Within DFT (PBEsol), GeSi5 (P2/m) (remark: without LO-TO splitting) is found to have a maximum zone-center phonon frequency (no LO-TO splitting) of 503 cm⁻¹.
Au2Cs4SbAs (Amm2) was studied in HSE06 hybrid DFT (remark: without LO-TO splitting), where its maximum zone-center phonon frequency (no LO-TO splitting) equals 201 cm⁻¹.
In4N3Sb (R3m) was studied in r2SCAN meta-GGA (remark: without LO-TO splitting), where its maximum zone-center phonon frequency (no LO-TO splitting) equals 604 cm⁻¹.
Within DFT (PBEsol), dialuminum tritelluride (Cc) (remark: without LO-TO splitting) is found to have a maximum zone-center phonon frequency (no LO-TO splitting) of 353 cm⁻¹.
the Zr-Ag-Cu compound Zr4AgCu (P4/mmm) was studied in DFT (PBEsol) (remark: without LO-TO splitting), where its maximum zone-center phonon frequency (no LO-TO splitting) equals 208 cm⁻¹.
GaAl2As2Sb (I-4m2) was studied in r2SCAN meta-GGA (remark: without LO-TO splitting), where its maximum zone-center phonon frequency (no LO-TO splitting) equals 374 cm⁻¹.
BiSbSTeSe (Cm) ((100) biaxial strain, ε = +2%) was studied in r2SCAN+D3(BJ) (remark: without LO-TO splitting), where its maximum zone-center phonon frequency (no LO-TO splitting) equals 224 cm⁻¹.
Within r2SCAN meta-GGA, AgMg2GaO4 (I-42m) (+3.38% shear strain between [001] and [100]) (remark: without LO-TO splitting) is found to have a maximum zone-center phonon frequency (no LO-TO splitting) of 651 cm⁻¹.
Within r2SCAN meta-GGA, Ba6NaCd2In3 (Immm) (-1% biaxial strain in the (010) plane) (remark: without LO-TO splitting) is found to have a maximum zone-center phonon frequency (no LO-TO splitting) of 124 cm⁻¹.
CaAuP (P63/mmc) was studied in DFT (PBEsol) (remark: without LO-TO splitting), where its maximum zone-center phonon frequency (no LO-TO splitting) equals 256 cm⁻¹.
Within DFT (PBEsol), AlBN2 (Pmn21) (remark: without LO-TO splitting) is found to have a maximum zone-center phonon frequency (no LO-TO splitting) of 993 cm⁻¹.
Ti4ZnInC2 (titanium zinc indium carbide) (P-6m2) was studied in r2SCAN meta-GGA (remark: without LO-TO splitting), where its maximum zone-center phonon frequency (no LO-TO splitting) equals 634 cm⁻¹.
the Sc-Nb-Mn compound ScNbMn2 (P4/mmm) was studied in PET-OMat-S (machine-learned potential) (remark: without LO-TO splitting), where its maximum zone-center phonon frequency (no LO-TO splitting) equals 234 cm⁻¹.
Within PET-MAD-S 1.6 (machine-learned potential), SrAuP (strontium gold phosphide) (P-6m2) (remark: without LO-TO splitting) is found to have a maximum zone-center phonon frequency (no LO-TO splitting) of 209 cm⁻¹.
ZrHf3N2S2 (P3m1) was studied in MACE-MPA-0 (machine-learned potential) (remark: without LO-TO splitting), where its maximum zone-center phonon frequency (no LO-TO splitting) equals 421 cm⁻¹.
Within r2SCAN+D3(BJ), MgPb2I6 (C2/m) (+3% uniaxial strain along [010], other dimensions held) (remark: without LO-TO splitting) is found to have a maximum zone-center phonon frequency (no LO-TO splitting) of 213 cm⁻¹.